| Formula | System | Functional | Remark | Result |
|---|---|---|---|---|
| neutral Zr atom interacting with a neutral Lu atom in vacuum | classical trajectories on the repulsive branch of the lowest potential curve found, at the stated c.m. energy | scalar-relativistic ωB97M-V | not checked against measurements | MTCS at 100 eV 4.89 Å²; MTCS at 300 eV 3.18 Å²; MTCS at 1000 eV 1.83 Å²; MTCS at 3000 eV 1.02 Å² |
| neutral F atom interacting with a neutral Zr atom in vacuum | classical trajectories on the repulsive branch of the lowest potential curve found, at the stated c.m. energy | scalar-relativistic Hartree-Fock | not checked against measurements | MTCS at 100 eV 2.73 Å²; MTCS at 300 eV 1.66 Å²; MTCS at 1000 eV 0.844 Å²; MTCS at 3000 eV 0.380 Å² |
| neutral He atom interacting with a neutral Ti atom in vacuum | classical trajectories on the repulsive branch of the lowest potential curve found, at the stated c.m. energy | scalar-relativistic PBE0 | not checked against measurements | MTCS at 100 eV 1.24 Å²; MTCS at 300 eV 0.575 Å²; MTCS at 1000 eV 0.215 Å²; MTCS at 3000 eV 0.0674 Å² |
| neutral Ti atom interacting with a neutral Ge atom in vacuum | classical trajectories on the repulsive branch of the lowest potential curve found, at the stated c.m. energy | scalar-relativistic r2SCAN | not checked against measurements | MTCS at 100 eV 3.70 Å²; MTCS at 300 eV 2.22 Å²; MTCS at 1000 eV 1.11 Å²; MTCS at 3000 eV 0.566 Å² |
| neutral Y atom interacting with a neutral Hf atom in vacuum | classical trajectories on the repulsive branch of the lowest potential curve found, at the stated c.m. energy | scalar-relativistic MP2 | not checked against measurements; far from CCSD(T), as second order isn't enough | MTCS at 100 eV 4.94 Å²; MTCS at 300 eV 3.20 Å²; MTCS at 1000 eV 1.83 Å²; MTCS at 3000 eV 1.02 Å² |
| neutral H atom interacting with a neutral Mo atom in vacuum | classical trajectories on the repulsive branch of the lowest potential curve found, at the stated c.m. energy | scalar-relativistic CCSD(T) | not checked against measurements | MTCS at 100 eV 1.09 Å²; MTCS at 300 eV 0.512 Å²; MTCS at 1000 eV 0.172 Å²; MTCS at 3000 eV 0.0543 Å² |
| neutral Y atom interacting with a neutral Pb atom in vacuum | classical trajectories on the repulsive branch of the lowest potential curve found, at the stated c.m. energy | scalar-relativistic MP2 | not checked against measurements | MTCS at 100 eV 5.79 Å²; MTCS at 300 eV 3.64 Å²; MTCS at 1000 eV 2.07 Å²; MTCS at 3000 eV 1.13 Å² |
| neutral V atom interacting with a neutral Se atom in vacuum | classical trajectories on the repulsive branch of the lowest potential curve found, at the stated c.m. energy | scalar-relativistic CCSD(T) | not checked against measurements; less sure, as one determinant describes the pair poorly | MTCS at 100 eV 3.85 Å²; MTCS at 300 eV 2.36 Å²; MTCS at 1000 eV 1.19 Å² |
| neutral Rh atom interacting with a neutral Sb atom in vacuum | classical trajectories on the repulsive branch of the lowest potential curve found, at the stated c.m. energy | scalar-relativistic CCSD(T) | not checked against measurements | MTCS at 100 eV 5.33 Å² |
| an isolated pair of neutral In and Tl atoms | lowest electronic state found, classical scattering by the repulsive part of the potential, by centre-of-mass energy | scalar-relativistic Hartree-Fock | not checked against measurements | MTCS at 100 eV 5.93 Å²; MTCS at 300 eV 3.92 Å²; MTCS at 1000 eV 2.24 Å²; MTCS at 3000 eV 1.26 Å² |
| neutral Sc atom interacting with a neutral Rh atom in vacuum | classical trajectories on the repulsive branch of the lowest potential curve found, at the stated c.m. energy | scalar-relativistic LDA | not checked against measurements | MTCS at 100 eV 3.59 Å²; MTCS at 300 eV 2.35 Å²; MTCS at 1000 eV 1.33 Å²; MTCS at 3000 eV 0.677 Å² |
| neutral Na atom interacting with a neutral I atom in vacuum | classical trajectories on the repulsive branch of the lowest potential curve found, at the stated c.m. energy | scalar-relativistic Hartree-Fock | not checked against measurements | MTCS at 100 eV 3.78 Å²; MTCS at 300 eV 2.25 Å²; MTCS at 1000 eV 1.12 Å²; MTCS at 3000 eV 0.522 Å² |
| neutral Mg atom interacting with a neutral Lu atom in vacuum | classical trajectories on the repulsive branch of the lowest potential curve found, at the stated c.m. energy | scalar-relativistic PBE0 | not checked against measurements | MTCS at 100 eV 3.83 Å²; MTCS at 300 eV 2.19 Å²; MTCS at 1000 eV 1.12 Å²; MTCS at 3000 eV 0.561 Å² |
| neutral Kr atom interacting with a neutral Au atom in vacuum | classical trajectories on the repulsive branch of the lowest potential curve found, at the stated c.m. energy | scalar-relativistic CCSD(T) | not checked against measurements | MTCS at 100 eV 5.11 Å²; MTCS at 300 eV 3.33 Å²; MTCS at 1000 eV 1.91 Å²; MTCS at 3000 eV 1.05 Å² |
| neutral K atom interacting with a neutral Br atom in vacuum | classical trajectories on the repulsive branch of the lowest potential curve found, at the stated c.m. energy | scalar-relativistic ωB97M-V | not checked against measurements | MTCS at 100 eV 4.25 Å²; MTCS at 300 eV 2.45 Å²; MTCS at 1000 eV 1.17 Å²; MTCS at 3000 eV 0.566 Å² |
| neutral I atom interacting with a neutral Au atom in vacuum | classical trajectories on the repulsive branch of the lowest potential curve found, at the stated c.m. energy | scalar-relativistic LDA | not checked against measurements | MTCS at 100 eV 5.71 Å²; MTCS at 300 eV 3.85 Å²; MTCS at 1000 eV 2.26 Å²; MTCS at 3000 eV 1.27 Å² |